amorphous mixed oxide of indium, gallium and zinc in the atomic proportions 1:3:6, Zn atom (bonded to 5 O; 3.28 Å from the defect) at an O vacancy holding two H (charge 0; as two H on metals; the missing O was bonded to 1 Ga and 3 Zn; nearest metals Ga at 1.6 Å, Zn at 2.1 Å, Zn at 2.2 Å, Zn at 2.7 Å and Zn at 3.4 Å)
functional: r2SCAN meta-GGA
remark: such values missed their lab check; a learned potential made the glass
nuclear quadrupole coupling constant C_Q of ⁶⁷Zn: 33.7 MHz
quadrupolar asymmetry parameter ηQ: 0.14

amorphous Ga-Zn mixed oxide with a molar Ga-to-Zn ratio of 1:5, Zn atom (bonded to 4 O; 3.03 Å from the defect) at interstitial H (charge +1; as a hydroxyl; nearest metals Zn at 2.5 Å, Zn at 2.5 Å, Zn at 2.6 Å, Zn at 2.8 Å and Zn at 2.9 Å)
functional: HSE06 on r²SCAN geometries
remark: such values missed their lab check; a learned potential made the glass; includes a lasting rearrangement of the glass
nuclear quadrupole coupling constant C_Q of ⁶⁷Zn: 27.5 MHz

amorphous mixed oxide of indium, gallium and zinc in the atomic proportions 3:1:1, Zn atom (bonded to 4 O; 3.23 Å from the defect) at interstitial H (charge +1; as a hydroxyl; nearest metals In at 2.6 Å, In at 2.6 Å, In at 2.6 Å, Ga at 2.7 Å and In at 2.8 Å)
functional: r2SCAN meta-GGA
remark: such values missed their lab check; a learned potential made the glass; includes a lasting rearrangement of the glass
nuclear quadrupole coupling constant C_Q of ⁶⁷Zn: 9.5 MHz
quadrupolar asymmetry parameter ηQ: 0.85

amorphous In-Zn mixed oxide with a molar In-to-Zn ratio of 1:1, Zn atom (bonded to 4 O at 1.96 to 2.00 Å) (the higher in coupling of 2 such), defect-free, melt-quenched sample 6
functional: HSE06 on r²SCAN geometries
remark: such values missed their lab check; a learned potential made the glass
nuclear quadrupole coupling constant C_Q of ⁶⁷Zn: 21.9 MHz